Simulation summary

Within r²SCAN+rVV10, the reaction HexSH → C6H13S* + H* (by S-H scission, opening one of the surface's Si-O bonds; HexSH = hexanethiol) on amorphous SiO₂ surface with an OH density of 4.1 nm⁻² (supercell area of 1.45 nm²) (remark: this method missed its lab check on barriers; a lower path may exist; one patch of a glass that a learned potential made; the saddle covers only part of the step; the slab has a lower form) is found to have a ΔE‡ (from the adsorbed state) of 1.69 eV and a transition-state energy referenced to the reactants at infinite separation of 0.64 eV.
zirconium trialuminide (Al₃Zr) (Pm-3m) (Al-rich by 0.2 at.%) was studied in RPBE + transition-state theory with r²SCAN vibrations (remark: the same calculation in r2SCAN missed its lab check on diffusion in compounds; a lower path may exist), where its E_a of the formula-unit net-transport diffusivity (not tracer) at 300 °C equals 3.15 eV, its lg(D/(cm²/s)) for net, non-tracer transport of entire formula units, T = 100 °C equals -39.9, its lg(D/(cm²/s)) for net, non-tracer transport of entire formula units, T = 300 °C equals -25.6 and its lg(D/(cm²/s)) for net, non-tracer transport of entire formula units, T = 400 °C equals -21.5.